Computed values

## BaCr(PO4)2 (space group C2/m)
r²SCAN results
shortest P–O bond length: 1.51 Å
shortest Cr–O bond length: 1.83 Å
shortest Ba–O bond length: 2.77 Å

## PaO2Br (space group #63)
r²SCAN+rVV10 results
shortest Pa–O bond length: 2.08 Å
shortest Pa–Br bond length: 2.98 Å

## bismuth pentafluoride (space group #87)
r²SCAN+rVV10 results
shortest Bi–F bond length: 1.97 Å

## Te2SO7 (space group #31)
r²SCAN+rVV10 results
shortest S–O bond length: 1.46 Å
shortest Te–O bond length: 1.93 Å

## GaAl2P3 (space group Cc)
r²SCAN results
shortest Al–P bond length: 2.37 Å
shortest Ga–P bond length: 2.37 Å

## Sc2BaO4 (space group #15)
r²SCAN results
shortest Sc–O bond length: 2.01 Å
shortest Ba–O bond length: 2.67 Å

## ZnGd2O4 (space group #12)
r²SCAN results
shortest Zn–O bond length: 1.84 Å
shortest Gd–O bond length: 2.26 Å

## Zr4ScSe8 (space group #166)
r²SCAN results
shortest Zr–Se bond length: 2.68 Å
shortest Sc–Se bond length: 2.69 Å

## Nb4NiS8 (space group #194)
r²SCAN results
shortest Ni–S bond length: 2.42 Å
shortest Nb–S bond length: 2.45 Å

## Ta2HfTe6 (space group #12)
r²SCAN+rVV10 results
shortest Ta–Te bond length: 2.75 Å
shortest Hf–Te bond length: 2.84 Å

## GaH2P3O10·2H2O (space group #13)
r²SCAN+rVV10 results
shortest H–O bond length: 0.97 Å
shortest P–O bond length: 1.50 Å
shortest Ga–O bond length: 1.94 Å

## CdMg3Te4 (space group #215)
r²SCAN+rVV10 results
shortest Mg–Te bond length: 2.79 Å
shortest Cd–Te bond length: 2.83 Å

## NbFeAs (space group Pnma)
r²SCAN results
shortest Fe–As bond length: 2.43 Å
shortest Nb–As bond length: 2.64 Å

## Pu2C3-type yttrium sesquicarbide
r²SCAN results
nearest-neighbour spacing d(C–C): 1.33 Å
shortest Y–C bond length: 2.51 Å

## Mn3MgCu2O8 (space group #212)
r²SCAN results
shortest Mn–O bond length: 1.90 Å
shortest Cu–O bond length: 1.98 Å
shortest Mg–O bond length: 2.07 Å

## Ba4RhSe (space group C2/m)
r²SCAN+rVV10 results
shortest Ba–Rh bond length: 2.99 Å
shortest Ba–Se bond length: 3.24 Å